r2SCAN predicts that Mg2ZrIn5 [C222] has a mean density of states in a window of roughly ±0.4 eV centred on EF of 0.444 states/eV per atom and an ω_max(Γ) of the simulation cell of 203.4 cm⁻¹.
TM gives HfPd2 [Fmmm] a mean density of states in a window of roughly ±0.4 eV centred on EF of 0.556 states/eV per atom.
r2SCAN gives TaGeAs [P3212] a mean density of states in a window of roughly ±0.4 eV centred on EF of 0.409 states/eV per atom, an isotropic shear modulus μ (Hill approximation) of 80.06 GPa, a VRH-averaged elastic modulus E of 204.9 GPa, an ω_max(Γ) of the simulation cell of 235.0 cm⁻¹, a mixing enthalpy with respect to P6222 TaGe2 and P6222 TaAs2 of 5.727 meV atom⁻¹ and a ν (Hill average) of 0.279.
TPSS gives ZrSc [Pmma] (1 + 1 superlattice) a mean density of states in a window of roughly ±0.4 eV centred on EF of 1.337 states/eV per atom.
PBEsol predicts that Ca4Cu3AuGa2 [Cm] has a mean density of states in a window of roughly ±0.4 eV centred on EF of 0.515 states/eV per atom, an isotropic shear modulus μ (Hill approximation) of 28.30 GPa, a VRH-averaged elastic modulus E of 73.32 GPa, an ω_max(Γ) of the simulation cell of 213.7 cm⁻¹, a mixing enthalpy with respect to Immm Ca2Cu2Ga and Immm Ca2Au2Ga of -7.663 meV atom⁻¹ and a ν (Hill average) of 0.295.
rVV10 predicts that Ti2WMoS2Se6 [Pmm2] (-1% biaxial strain in the (010) plane) has a mean density of states in a window of roughly ±0.4 eV centred on EF of 0.582 states/eV per atom, an E_strain of 2.307 meV atom⁻¹ and an average of the two in-plane principal stresses (tension taken as positive) of -1.791 GPa.
AM05 predicts that W3Ta2Mo7 [Immm] has a mean density of states in a window of roughly ±0.4 eV centred on EF of 0.494 states/eV per atom.
r²SCAN+D3(BJ) gives Pt2TeSSe2 [C2/m] a mean density of states in a window of roughly ±0.4 eV centred on EF of 0.236 states/eV per atom and an ω_max(Γ) of the simulation cell of 325.4 cm⁻¹.
r2SCAN gives SrZn2Si2N [Fmmm] a mean density of states in a window of roughly ±0.4 eV centred on EF of 0.190 states/eV per atom and an ω_max(Γ) of the simulation cell of 1036 cm⁻¹.
PBEsol predicts that Mo2IrAl9 [P312] has a mean density of states in a window of roughly ±0.4 eV centred on EF of 0.334 states/eV per atom, an isotropic shear modulus μ (Hill approximation) of 83.10 GPa, a VRH-averaged elastic modulus E of 209.4 GPa, an elastic tensor component C11 of 240.7 GPa, an elastic tensor component C12 of 102.3 GPa and an elastic tensor component C13 of 86.78 GPa.
HSE06 gives GdAg2Si2 [I4/mmm] a mean density of states in a window of roughly ±0.4 eV centred on EF of 0.194 states/eV per atom, an ω_max(Γ) of the simulation cell of 476.6 cm⁻¹ and a max. atomic spin moment ms of 7.117 Bohr magnetons.
vdW-DF3-opt2 gives Pd4SiGe [Imma] a mean density of states in a window of roughly ±0.4 eV centred on EF of 0.208 states/eV per atom.